Relaxed structures from a DFT study of a free-standing 1.18 nm thick (110) film of HfSi2 (Cmcm); 20 atomic layers, both faces Si-terminated and cut 0.38 Å above the next Si layer

They can include metastable forms, forms that only their symmetry keeps from distorting, and reference structures, such as a clean host or a free molecule. Many lattices were held, and may come from another functional.

A film (6 Hf and 14 Si atoms), relaxed in PBEsol:
20
Lattice="3.6376 0 0 0 7.5188 0 0 0 26" pbc="T T F"
Si 2.728 5.764 7.46
Si 0.909 4.324 7.775
Si 2.728 1.8 8.667
Hf 0.909 7.186 9.059
Hf 2.728 4.261 9.884
Si 0.909 2.178 10.318
Si 2.728 7.042 10.992
Si 0.909 5.496 11.391
Si 2.728 2.636 12.144
Hf 0.909 0.583 12.666
Hf 2.728 5.156 13.334
Si 0.909 3.103 13.856
Si 2.728 0.243 14.609
Si 0.909 6.215 15.008
Si 2.728 3.561 15.682
Hf 0.909 1.477 16.116
Hf 2.728 6.071 16.941
Si 0.909 3.938 17.333
Si 2.728 1.415 18.225
Si 0.909 7.494 18.54

A film (6 Hf and 14 Si atoms), relaxed in r2SCAN:
20
Lattice="3.6376 0 0 0 7.5188 0 0 0 26" pbc="T T F"
Si 2.728 5.808 7.396
Si 0.909 4.423 7.717
Si 2.728 1.797 8.669
Hf 0.909 7.202 9.052
Hf 2.728 4.263 9.844
Si 0.909 2.175 10.296
Si 2.728 7.007 10.993
Si 0.909 5.494 11.377
Si 2.728 2.643 12.141
Hf 0.909 0.588 12.663
Hf 2.728 5.151 13.337
Si 0.909 3.096 13.859
Si 2.728 0.245 14.623
Si 0.909 6.251 15.007
Si 2.728 3.563 15.704
Hf 0.909 1.476 16.156
Hf 2.728 6.056 16.948
Si 0.909 3.942 17.331
Si 2.728 1.316 18.283
Si 0.909 7.45 18.604
